DFT results

Q: What does transition-state theory on rev-vdW-DF2//r²SCAN+rVV10 give for the reaction C6H4N3* + H* → benzotriazole at a full inhibitor layer of benzotriazole (bound by benzotriazole + NH2* → C6H4N3* + NH3; 3.4 per nm²) on amorphous Si3N4 with 4.3 NH2 and 4.3 NH per nm² (1.16 nm² cell) (remark: r2SCAN+rVV10 missed its lab check on layers' densities and losses; its edge-sharing tetrahedra may be unusually reactive; one patch of a glass that a learned potential made; the products lie above the transition state; the saddle may be that of another motion; the slab has a lower form)?
A: The forward Arrhenius activation energy at 250 °C is 3.00 eV, the lg(k_forward/s⁻¹) at 250 °C is -15.3 and the log10(k_rev/s⁻¹) at 250 °C is 12.7.

Task: estimate the transition-state theory on rev-vdW-DF2//r²SCAN+rVV10 result for the reaction C3H7O* + H* → iPrOH at a full inhibitor layer of isopropanol (bound by iPrOH + OH* → C3H7O* + H2O; 5.0 per nm²) on non-crystalline HfO2 with 6.7 surface OH groups per square nanometer (1.19 nm² surface unit cell) (remark: r2SCAN+rVV10 missed its lab check on layers' densities and losses; one patch of a glass that a learned potential made).
Answer: forward Arrhenius activation energy at 250 °C 0.38 eV, lg(k_forward/s⁻¹) at 250 °C 9.5, log10(k_rev/s⁻¹) at 250 °C 10.2, kB T² d ln k_des/dT for the gaseous product at 250 °C 0.72 eV and common logarithm of k_des in s⁻¹ for the volatile product at 250 °C 10.7

Q: What does transition-state theory on HSE06-D3(BJ)//r²SCAN+rVV10 give for the reaction C2H3O2* + H* → AcOH at a full inhibitor layer of acetic acid (bound by AcOH + OH* → C2H3O2* + H2O; 3.4 per nm²) on non-crystalline SiO2 with 4.1 surface OH groups per square nanometer (1.45 nm² surface unit cell) (remark: r2SCAN+rVV10 missed its lab check on layers' densities and losses; one patch of a glass that a learned potential made; the slab has a lower form)?
A: The forward Arrhenius activation energy at 250 °C is 1.48 eV, the lg(k_forward/s⁻¹) at 250 °C is -1.2, the log10(k_rev/s⁻¹) at 250 °C is 6.4, the kB T² d ln k_des/dT for the gaseous product at 250 °C is 0.66 eV and the common logarithm of k_des in s⁻¹ for the volatile product at 250 °C is 10.7.

Task: estimate the transition-state theory on optB88-vdW//r²SCAN+rVV10 result for the reaction C3H4F3S* + H* → CF3C2H4SH at a full inhibitor layer of CF3C2H4SH (bound by CF3C2H4SH + OH* → C3H4SF3* + H2O; 2.7 per nm²) on non-crystalline Al2O3 with 7.2 surface OH groups per square nanometer (1.11 nm² surface unit cell) (remark: r2SCAN+rVV10 missed its lab check on layers' densities and losses; one patch of a glass that a learned potential made; the slab has a lower form).
Answer: forward Arrhenius activation energy at 250 °C 0.10 eV, lg(k_forward/s⁻¹) at 250 °C 12.0, log10(k_rev/s⁻¹) at 250 °C 13.0, kB T² d ln k_des/dT for the gaseous product at 250 °C 1.08 eV and common logarithm of k_des in s⁻¹ for the volatile product at 250 °C 8.1